Calculated properties

| Crystal | Symmetry | System | Theory | Remark | Result |
|---|---|---|---|---|---|
| amorphous In-Zn oxide (In:Zn = 2:1) | - | H atom (neighbours Zn at 1.74 Å (which has 3 O), In at 1.90 Å (5 O); nearest O at 2.46 and 2.48 Å) at an O vacancy with one H 3.8 Å away (charge -1; as H on metal; the missing O was bonded to 3 In and 1 Zn; the metals nearest to the vacant site are Zn at 1.8 Å, In at 1.8 Å, In at 2.2 Å, Zn at 2.9 Å and In at 3.2 Å) | HSE06 on r2SCAN geometries | such values missed their lab check, which had only other elements; a learned potential made the glass; it may ionize in a larger cell; metals trap two of the electrons, and in HSE06 such forms are almost never as stable as charge +1 | quadrupole coupling C_Q of ²H 0.055 MHz; field-gradient asymmetry η 0.38 |
| gaseous MoCl5(OH) | - | name: pentachloro(hydroxo)molybdenum | CCSD(T)//ωB97X-D3(BJ) | not checked against measurements | vertical ionization energy 10.74 eV; adiabatic electron affinity 4.62 eV |
| α-cristobalite SiO2(101) with 4.9 single silanols per nm² | - | band of the bend of SiH bonded to two N and O (the lower in wavenumber of 2 such; one mode per cell) at the reacting site after the step O-SiMe3* + SiH(NMe2)3 → O-SiH(NMe2)2* + SiMe3(NMe2) (earlier: SiMe3(NMe2) binds at O-H and loses NMe2 as HNMe2), 1.6 nm² cell | rev-vdW-DF2 | such values missed their lab check in r2SCAN+rVV10; the product may have lower forms | harmonic wavenumber 809 cm-1 |
| monoclinic HfO$_2$ | - | Sc$_{Hf}$-Ta$_{Hf}$ complex, charge -1, spin 1/2, about C1 symmetry, nucleus: O with 1 Ta at 2.02 Å and 2 Hf at 2.07 to 2.12 Å, 2.02 Å from the atom with the most spin | r2SCAN on HSE06 geometries | - | net spin on the atom (in its Voronoi cell) 0.035 electrons |
| bare Co(0001) surface | - | reaction AlMe3 → AlMe2* + Me* (dissociative adsorption), 0.84 nm² surface cell | r2SCAN+rVV10 | this method missed its lab check on barriers; a barrierless path may exist; other bonds change too | activation barrier (from the start of the path) 0.10 eV; transition-state energy (relative to the separated reactants) -1.45 eV; reverse barrier 0.94 eV |
| HfZrO$_4$ | Pc | W$_{Hf}$-H$_{i}$ complex, polar orthorhombic phase, Hf and Zr in alternate (001) planes, charge +1, spin 1, about C1 symmetry, nucleus: O with 1 H at 0.97 Å, 1 W at 2.13 Å, 1 Hf at 2.27 Å and 1 Zr at 2.36 Å, 2.13 Å from the atom with the most spin | r2SCAN on HSE06 geometries | in a test radical the isotropic part was over 25% off the all-electron value | isotropic ¹⁷O hyperfine coupling a -0.55 MHz; axial ¹⁷O hyperfine coupling b (A∥ = a + 2b) 1.10 MHz |
| (010)-oriented β-Ga$_2$O$_3$ with a hydroxylated surface (terminal OH: 5.8 × 10¹⁴ cm⁻², bridging OH: 5.8 × 10¹⁴ cm⁻²) | - | surface Ga atom (bonded to 5 O, and to O of the adsorbate; 1.8 Å below the adsorbate-free surface's top heavy atom) beside intact adsorbed HCOOH, at a coverage of 0.73/nm² | r2SCAN+rVV10 | partly dissociated, with a bond stretched by over 18%; at best metastable, as a reacted form is lower | shortest bond length Ga-O 1.90 Å; longest bond length Ga-O 2.08 Å; bond length Ga-O (to the adsorbate) 2.12 Å |
| cubic MgAl$_2$O$_4$ | Fd$\bar{3}$m | spinel structure, shear on (111) along [11$\bar{2}$], other stresses relaxed | DFT-r2SCAN | - | true shear stress (at 21% shear strain) 9.71 GPa; true shear stress (at 24.5% shear strain) 10.5 GPa; true shear stress (at 28% shear strain) 11.7 GPa; true shear stress (at 31.5% shear strain) 13.5 GPa |
| hexagonal ZrB$_2$ | P6/mmm | Fe$_{B}$ defect | DFT-r2SCAN | - | Bader charge of Fe -0.65 e; magnetic moment of Fe 1.64 μB; relaxation volume 10.4 Å³; shortest Fe-B distance 1.94 Å |
| NiAl | Pm-3m | randomly placed Mo atoms on Ni sites, 2.8 per 100 lattice sites, or 6% of the Ni sites | r2SCAN on PBEsol geometries | - | rough share of the projected density of states at the Fermi level (on Ni) 83 %; rough share of the projected density of states at the Fermi level (on Al) 8 %; rough share of the projected density of states at the Fermi level (on Mo) 9 % |
| α-Al$_2$O$_3$(0001) (hydroxylated, bridging OH: 15.3 nm⁻²) | - | band of the symmetric Mo-Cl stretch of Cl bonded to Mo (mixed with the motion of the slab's own bonds; skeletal bend at Mo bonded to three Cl and two O; one mode per cell) at the reacting site after the step O-MoCl4* + H2O → O-MoCl3(OH)* + HCl (earlier: MoCl5 binds at O-H and loses Cl as HCl), cell area 1.4 nm² | DFT-PBEsol | the product may have lower forms | mean length of the stretching bonds 2.325 Å |
| bare GaAs(110) | - | etch step *AsH2 + *AsH → *As + AsH3(g) (AsH3 forming from AsH2 and a neighbouring AsH; once the site has reacted with 3 HBr), 1.35 nm² cell | transition-state theory on r2SCAN+rVV10 | not checked against measurements; the initial surface may have a lower form; the products lie above the transition state | log10 of the rate constant of crossing the barrier in s⁻¹ (25 °C) 4.5; log10 of the rate constant of crossing the barrier in s⁻¹ (250 °C) 7.9; log10 of the rate constant of crossing the barrier in s⁻¹ (600 °C) 9.7 |
| monoclinic P21/c Hf$_{0.5}$Zr$_{0.5}$O$_2$ | - | in-plane lattice fixed to the polar phase's (011) plane at -2% biaxial strain, most stable orientation of this phase, one Hf$_{16}$Zr$_{16}$O$_{64}$ special quasirandom structure | HSE06 on r2SCAN+rVV10 geometries | not checked against measurements | highest filled level relative to the polar Pca21 film's (aligned at the anions) -0.09 eV; lowest empty level relative to the polar Pca21 film's (aligned at the anions) -0.18 eV |
| InAl7N8 | Cm | Pt on In's site, an ordered alloy | DFT-HSE06 | - | emission width at 300 K (hole capture at charge -1) 0.53 eV |
| trigonal Ni$_2$Al$_3$ | P$\bar{3}$m1 | Y diffusion by exchange with a vacancy, substitutional on the Ni site, paired with V_Ni | DFT-r2SCAN | - | magnetic moment of Y (at the transition state) 0 μB; relaxation volume (at the transition state) 10.6 Å³; shortest Y-Al distance (at the transition state) 2.84 Å; shortest Y-Ni distance (at the transition state) 2.86 Å |
| otherwise hydrogen-covered diamond (111) surface | - | reaction CH3* + H* → CH4(g) (recombinative desorption) at two neighbouring top atoms (C-CH3 and C-H), 0.88 nm² supercell | r2SCAN+rVV10 | this method missed its lab check on barriers; a spin crossing wasn't calculated | activation barrier 3.61 eV |